Simulation summary

| formula | system | theory | remark | result |
|---|---|---|---|---|
| SiO$_{2}$(101) (α-cristobalite, single SiOH: 4.9 nm⁻²) | O atom (in C4H11HfO3; bonded to H and Hf; accepting an H bond from O) of the adsorbed product of the step O-Hf(OEt)3* + H2O → O-Hf(OH)(OEt)2* + EtOH (earlier: Hf(OEt)4 monomer binds at O-H and loses OEt as EtOH), surface concentration Γ = 0.61 nm⁻² | r2SCAN on r2SCAN+rVV10 geometries | the product may have lower forms | ground-state partial charge on O from Bader analysis -1.28 e; Bader charge on core-ionised O, counting the hole's positive charge -0.81 e; Bader electrons gained by the adsorbate upon core-hole creation (overestimates the charge transfer) 0.15 |
| bare monoclinic-phase HfO$_{2}$ (001) substrate | surface O atom (bonded to 2 Hf; 0.3 Å below the surface's top heavy atom; one of 8 alike) | r2SCAN on r2SCAN+rVV10 geometries | the surface is metastable, as it has a lower form | ground-state partial charge on O from Bader analysis -1.28 e; Bader charge on core-ionised O, counting the hole's positive charge -0.76 e |
| amorphous Al2O3 with 7.2 OH per nm² | O atom (bonded to C, and to Al of the surface) of intact adsorbed benzaldehyde, coverage 0.90 per nm² | r2SCAN on r2SCAN+rVV10 geometries | one small patch, and a learned potential made the glass; the surface is metastable, as it has a lower form; less sure, as electrons probably drifted into a level that the hole pulls down | Bader charge on core-ionised O, counting the hole's positive charge -0.75 e; Bader electrons gained by the adsorbate upon core-hole creation (overestimates the charge transfer) 0.18 |
| amorphous InGaZnO4 with 6.9 OH per nm² | O atom (bonded to H and C; accepting an H bond from O, donating an H bond to O) of intact adsorbed HCOOH, coverage 0.86 per nm² | r2SCAN on r2SCAN+rVV10 geometries | one small patch, and a learned potential made the glass; the surface is metastable, as it has a lower form | ground-state partial charge on O from Bader analysis -1.24 e; Bader charge on core-ionised O, counting the hole's positive charge -0.71 e; Bader electrons gained by the adsorbate upon core-hole creation (overestimates the charge transfer) 0.24 |